Task: estimate the r²SCAN+U result for triclinic magnesium vanadium tungsten oxide Mg2VWO6 (P1).
Answer: bulk modulus 167 GPa

Q: What does r²SCAN+rVV10 give for Pb3BiTe2 (I4/mmm)?
A: The bulk modulus is 45 GPa.

Task: estimate the r²SCAN result for LuYCu2O4 (P-3m1).
Answer: bulk modulus 132 GPa

Q: What does r²SCAN give for trigonal tantalum tungsten gallium carbide Ta9WGa6C2 (P312)?
A: The bulk modulus is 215 GPa.

Task: estimate the r²SCAN result for LaHfZr4GeNbO16 (P21).
Answer: bulk modulus 180 GPa

Task: estimate the r²SCAN result for Gd3Au5O12 (C2/c).
Answer: bulk modulus 129 GPa

Task: estimate the r²SCAN result for Ca2Pd12Cd2BN (P-4m2).
Answer: bulk modulus 143 GPa

Q: What does r²SCAN+U give for NiCr2O7 (Cmcm)?
A: The bulk modulus is 15 GPa.

Task: estimate the r²SCAN result for Rb3Ca2Mo2O8(AsO4) (C2/c).
Answer: bulk modulus 44 GPa

Task: estimate the r²SCAN result for hexagonal indium titanium niobium oxide InTiNb2O6 (P63/mcm).
Answer: bulk modulus 162 GPa

Q: What does r²SCAN give for tetragonal niobium germanide Nb5Ge3 (I4/mcm)?
A: The bulk modulus is 190 GPa.

Task: estimate the r²SCAN result for rhombohedral Be3Si4CN6 (R3).
Answer: bulk modulus 232 GPa

Q: What does r²SCAN give for hexagonal gold vanadium sulfide AuVS2 (P63/mmc)?
A: The bulk modulus is 85 GPa.

Task: estimate the r²SCAN+U result for CuAuAl2O4 (P-6m2).
Answer: bulk modulus 191 GPa

Task: estimate the r²SCAN result for cubic lutetium magnesium oxide Lu2MgO4 (Fd-3m).
Answer: bulk modulus 136 GPa

Q: What does r²SCAN give for monoclinic GeMoO4 (C2/m)?
A: The bulk modulus is 257 GPa.

Experiment gives Ti (hcp, P63/mmc) a bulk modulus of 107.3 GPa (single crystal, 298 K, adiabatic).
Q: What does r²SCAN+D4 give for rhombohedral Ti (R-3m)?
A: The bulk modulus is 117 GPa.

Q: What does GGA-PBEsol give for trigonal scandium oxide Sc2O (P-3m1)?
A: The bulk modulus is 110 GPa.

Task: estimate the GGA-PBEsol result for orthorhombic Tb3PS2 (Immm).
Answer: bulk modulus 101 GPa

Task: estimate the r²SCAN result for tetragonal Ta-W compound Ta9W (P4/mmm).
Answer: bulk modulus 212 GPa

Q: What does r²SCAN+rVV10 give for triclinic CsI2Cl5 (P-1)?
A: The bulk modulus is 13 GPa.

Task: estimate the r²SCAN+rVV10 result for orthorhombic HgZnAsI (Pna21).
Answer: bulk modulus 22 GPa

Task: estimate the r²SCAN+U result for monoclinic niobium molybdenum oxide NbMoO5 (Cm).
Answer: bulk modulus 136 GPa

Task: estimate the r²SCAN+rVV10 result for trigonal Ga2AsTe (P-3m1).
Answer: bulk modulus 36 GPa